Calculated properties

compound & system & functional & remark & result \\
\hline
amorphous In-Ga mixed oxide with a molar In-to-Ga ratio of 1:5 & Ga atom (bonded to 4 O; to 5 O without the defect; 1.95 Å from the defect) at an O vacancy (charge 0; the missing O was bonded to 4 Ga; nearest metals Ga at 1.5 Å, Ga at 2.0 Å, Ga at 2.3 Å, Ga at 2.4 Å and Ga at 3.3 Å) & LAK on r2SCAN geometries & such values missed their lab check; a learned potential made the glass & quadrupole coupling C_Q of ⁷¹Ga 13.8 MHz \\
amorphous Ga-Zn mixed oxide with a molar Ga-to-Zn ratio of 5:1 & Ga atom (bonded to 5 O; 3.66 Å from the defect) at an O vacancy holding one H (charge -1; as H on metal; the missing O was bonded to 3 Ga; nearest metals Ga at 1.5 Å, Ga at 1.5 Å, Ga at 1.8 Å, Ga at 3.3 Å and Ga at 3.5 Å) & DFT (r2SCAN) & such values missed their lab check; a learned potential made the glass; metals trap two of the electrons; the sign means little, as η is near 1 & quadrupole coupling C_Q of ⁷¹Ga 7.6 MHz; field-gradient asymmetry η 0.94 \\
amorphous Ga2O3 & Ga atom (bonded to 4 O; 2.31 Å from the defect) at an O vacancy with one H 2.1 Å away (charge -1; as H on metal; the missing O was bonded to 3 Ga; the metals nearest to the vacant site are Ga at 1.4 Å, Ga at 1.6 Å, Ga at 2.2 Å, Ga at 3.2 Å and Ga at 3.6 Å) & HSE06 on r2SCAN geometries & such values missed their lab check; a learned potential made the glass; metals trap two of the electrons & quadrupole coupling C_Q of ⁷¹Ga -18.0 MHz \\